First-principles data

| crystal | symmetry | system | functional | remark | average distance between Sb and its 4 nearest neighbours [angstrom] |
|---|---|---|---|---|---|
| magnesium copper tin antimonide (Mg2Cu2SnSb) | Pmn2_1 | 2 + 2 superlattice | DFT (r2SCAN) | - | 2.663 |
| Ga2PSb | Cm | - | DFT (PBEsol) | - | 2.593 |
| gallium aluminum antimonide (GaAlSb2) | Cm | - | DFT (PBEsol) | - | 2.659 |
| In6N2P2SbAs | P3m1 | 2 + 2 superlattice | DFT (PBE) | doubtful: the k-mesh, or the interpolation on it, may be too coarse | 2.824 |